compound	space group	system	observed	functional	remark	result
monoclinic GaVO4	C2/m	-	-	r²SCAN+U	without LO-TO splitting	maximum zone-center phonon frequency (no LO-TO splitting) 991 cm⁻¹
hexagonal FeOF	P-6m2	-	-	r²SCAN+U	-	bulk modulus K 150 GPa
alpha-SnS	Pnma	carriers: electrons	-	PBEsol, with the gap widened to HSE06's	-	ion-clamped dielectric constant (E_g increased to the HSE06 value) 11.7; static dielectric constant with the band gap corrected to the HSE06 value 24.3
trigonal GeSiB38As38	P3	-	-	Boltzmann equation in r²SCAN	-	mean relative phonon linewidth at 300 K (BTE, r2SCAN) 0.05 %
orthorhombic CoAlSi(1 2 2)	Aea2	without spin polarization	-	DFT-r2SCAN	-	E_surf 1.95 J m⁻²
Bi2PTe3I3	P31m	-	-	rev-vdW-DF2	-	V/N 36.0 Å3/atom
K6Na2LiSb3Se6S6	Fmm2	-	-	r²SCAN+rVV10	-	bulk modulus K 22 GPa
orthorhombic Zn2SnSeSCl4	Pmm2	-	-	DFT-HSE06	-	calculated band gap 1.84 eV
trigonal Au2Sn	P-3m1	-	-	r²SCAN+rVV10	-	density of states at the Fermi level 0.33 per eV per atom
Tl4ZnNb2O8	C2/m	-	-	DFT-HSE06	-	calculated band gap 3.19 eV
trigonal Sc8O	P-3m1	-	-	DFT-r2SCAN	-	ρ_calc 3.18 g cm⁻³; formation energy ΔE_cp relative to the most competing phases 14 meV atom⁻¹; cohesive energy E_c 4.60 eV per atom; density of states at the Fermi level 0.78 per eV per atom
triclinic La2NiTiO6	P-1	-	-	DFT-r2SCAN	-	total magnetic moment per atom 0.00 μB per atom
orthorhombic Hg3Cd2ZnP12	C2221	-	-	r²SCAN+rVV10	-	bulk modulus K 47 GPa
orthorhombic Rb2Hg3Se2S2	Pbcn	-	-	DFT-HSE06	-	calculated band gap 2.40 eV
trigonal Cu2VTe2(10-11)	P-3m1	-	-	r²SCAN+rVV10	-	E_surf 0.67 J m⁻²
BaY2ReIrH12	R3m	-	-	DFT-r2SCAN	-	bulk modulus K 59 GPa
rhombohedral ScRh3O6	R3	-	-	DD-RSH-CAM with spin-orbit coupling	-	calculated DD-RSH-CAM direct–fundamental gap difference E_g,dir − E_g 0.08 eV
cubic Ba4CaSb3O12(3 2 1)	Im-3m	-	-	DFT-r2SCAN	-	E_surf 0.81 J m⁻²
rhombohedral TlIn7S8	R3m	-	-	DFT-HSE06	-	calculated band gap 1.44 eV
tetragonal Y5GeTe4(0 0 1)	I4/m	-	-	r²SCAN+rVV10	-	workfunction 3.06 eV
trigonal Pb2GeTeSe2	P3m1	-	-	r²SCAN+rVV10	-	formation energy from the elements -0.43 eV per atom
orthorhombic Mg2HgS3	Fdd2	-	-	AMSET without the carriers' screening of phonons (r²SCAN's bands fitted to HSE06's, with spin-orbit coupling)	-	AMSET hole drift mobility at T = 900 K 1 cm² V⁻¹ s⁻¹; AMSET-calculated p-type power factor maximized over carrier concentration at 900 K 3.2 μW/(cm K²); AMSET thermopower at 900 K for 10¹⁹ cm⁻³ hole doping 556 uV/K; peak p-type ZT at 900 K with an assumed lattice thermal conductivity 0.26; second-best-axis μ_p at 900 K computed with AMSET 1 cm² V⁻¹ s⁻¹; polar optical phonon scattering rate of holes in the pure crystal at 900 K 791.9 per ps
orthorhombic AsSF	P212121	-	-	r²SCAN+rVV10	-	V/N 19.2 Å3/atom
monoclinic Ta2O3(SeO3)2	C2/m	-	-	r²SCAN, of the electrons alone, at long wavelengths	-	birefringence Δn 0.036; n 1.972
orthorhombic Cu2CdSiS4	Pmn21	-	band gap = 2.45 eV (orthorhombic)	DFT-r2SCAN	-	calculated minimum vertical gap between the valence and conduction bands 1.44 eV
stannite CuZn2GaSe4	-	-	-	DFT-r2SCAN	-	ρ_calc 5.41 g cm⁻³; formation energy ΔE_cp relative to the most competing phases 4 meV atom⁻¹; cohesive energy E_c 3.18 eV per atom
TlCu3In6SiTe13	P1	(010) surface	-	r²SCAN+rVV10	-	E_surf 0.43 J m⁻²
monoclinic Cs4Pr2Se3S4	P2	-	-	DFT-r2SCAN	-	G 17 GPa; Young's modulus E 43 GPa
hexagonal YSc6Se8	P63mc	-	-	DFT-r2SCAN	-	total magnetic moment per atom 0.00 μB per atom
tetragonal Cu5CdSn2Te4Se4(1 0 2)	P-42m	-	-	DFT-PBEsol	-	E_surf 0.42 J m⁻²
cubic CoCu7Ga8Al8	F-43m	-	-	r²SCAN, from the optical spectrum	-	plasma frequency of the conduction electrons 6.88 eV
Sr11Bi4Sb6	I4/mmm	-	-	r²SCAN+rVV10	-	largest site-resolved magnetic moment 0.16 μB; saturation magnetic polarisation J_s 0.00 T; absolute DOS spin polarization at E_F 0.00 %; lowest energy among non-FM spin configurations, referenced to FM -4 meV per magnetic atom